AuZn3 (Pmm2) / r2SCAN meta-GGA / density of states within about 0.2 eV of the Fermi level: 0.214 states/eV per atom / mean Fermi velocity: 12.58 10⁵ m/s
Sc2LiCu2 (I4/mmm) / r²SCAN+rVV10 / density of states within about 0.2 eV of the Fermi level: 0.422 states/eV per atom
Ta3Hf4 (I4/mmm) / DFT (PBEsol) / density of states within about 0.2 eV of the Fermi level: 1.669 states/eV per atom / shear modulus (Hill average): 36.42 GPa / Young's modulus (Hill average): 100.2 GPa / elastic constant C11: 166.6 GPa / elastic constant C12: 130.8 GPa / elastic constant C13: 115.5 GPa
BaZnPb2 (I4/mmm), +1.5% axial strain in the [110] direction / DFT-LDA / density of states within about 0.2 eV of the Fermi level: 0.509 states/eV per atom
Pt5PbGe (P4/mmm) / DFT-LDA / density of states within about 0.2 eV of the Fermi level: 0.138 states/eV per atom / shear modulus (Hill average): 62.26 GPa / Young's modulus (Hill average): 170.2 GPa / elastic constant C11: 278.0 GPa / elastic constant C12: 203.5 GPa / elastic constant C13: 167.5 GPa
Ag3In2Sn2 (I4mm), biaxially strained by +2% in the (001) plane / DFT (PBEsol) / density of states within about 0.2 eV of the Fermi level: 0.343 states/eV per atom / energy relative to the unstrained cell: 1.280 meV/atom / mean in-plane stress, positive in tension: 0.550 GPa
La6C2BiSb (Fm-3m) / AM05 / density of states within about 0.2 eV of the Fermi level: 0.744 states/eV per atom
Zr2Te (Cmcm), biaxially strained by +3% in the (010) plane / rev-vdW-DF2 / density of states within about 0.2 eV of the Fermi level: 0.799 states/eV per atom
Ge3SSe3Te2 (P3m1), biaxially strained by -1.2% in the (0001) plane / r²SCAN+rVV10 / density of states within about 0.2 eV of the Fermi level: 0.485 states/eV per atom
BiI (F-43m) / DFT-LDA / density of states within about 0.2 eV of the Fermi level: 1.213 states/eV per atom / mean Fermi velocity: 3.899 10⁵ m/s / energy relative to the C2/m structure: 957.8 meV/atom
VC (vanadium carbide) (P-6m2) / WC / density of states within about 0.2 eV of the Fermi level: 0.820 states/eV per atom / mean Fermi velocity: 2.639 10⁵ m/s / spin polarisation near the Fermi level: -13.32 % / largest spin moment on one atom: 0.400 μB
Mo2ReS4Se2 (P3m1) / optB88-vdW / density of states within about 0.2 eV of the Fermi level: 0.308 states/eV per atom
HfPd3 (Pm-3m) / DFT (PBEsol) / density of states within about 0.2 eV of the Fermi level: 0.236 states/eV per atom / mean Fermi velocity: 3.095 10⁵ m/s
Co2PtMn (Pmmm) / DFT-LDA (remark: not the ground state; doubtful) / density of states within about 0.2 eV of the Fermi level: 1.401 states/eV per atom / mean Fermi velocity: 2.627 10⁵ m/s / spin polarisation near the Fermi level: -8.22 % / shear modulus (Hill average): 160.0 GPa / Young's modulus (Hill average): 399.9 GPa / Poisson's ratio (Hill average): 0.250
Ta2Cr3C2N3 (P3m1), (0001)-plane biaxial strain: -2.25%, cell clamped out of plane / SCAN+rVV10 / density of states within about 0.2 eV of the Fermi level: 0.214 states/eV per atom / energy relative to the unstrained cell: 26.18 meV/atom / mean in-plane stress, positive in tension: -20.72 GPa
TiTaRe3 (Fmm2), biaxially strained by -3.6% in the (001) plane / DFT (PBEsol) / density of states within about 0.2 eV of the Fermi level: 0.605 states/eV per atom / energy relative to the unstrained cell: 66.00 meV/atom / mean in-plane stress, positive in tension: -20.66 GPa
AgCu4NiSn2 (Pm), +2% biaxial strain in the (010) plane / r²SCAN+rVV10 / density of states within about 0.2 eV of the Fermi level: 0.379 states/eV per atom
MoPd2Cu (I4/mmm) / DFT-LDA / density of states within about 0.2 eV of the Fermi level: 0.813 states/eV per atom / mean Fermi velocity: 2.920 10⁵ m/s
VCr (Imma) / SCAN / density of states within about 0.2 eV of the Fermi level: 0.757 states/eV per atom / mean Fermi velocity: 4.210 10⁵ m/s
MgCu2-type PuAl2 / WC (remark: not the ground state; doubtful: the average over energy may be far from the value at the Fermi level itself, and can even change the other way) / density of states within about 0.2 eV of the Fermi level: 1.892 states/eV per atom
HfTiRh6 (P4/mmm), biaxially strained by -2.4% in the (001) plane / HSE06 hybrid DFT / density of states within about 0.2 eV of the Fermi level: 0.580 states/eV per atom / mean in-plane stress, positive in tension: -11.14 GPa
InSnSb (R3m) / SOGGA / density of states within about 0.2 eV of the Fermi level: 0.419 states/eV per atom
AlGa (R-3m) / DFT (PBEsol) / density of states within about 0.2 eV of the Fermi level: 0.398 states/eV per atom / mean Fermi velocity: 14.14 10⁵ m/s
Ag2Al (C2/c) / r2SCAN meta-GGA / density of states within about 0.2 eV of the Fermi level: 0.286 states/eV per atom